{"compound": "Y3Ir4Sn4", "space_group": "Immm", "method": "r2SCAN", "5p-projected electron count per Sn site in the occupied bands": 2.8, "occupied Sn 5p band centre relative to E_F [eV]": -3.42}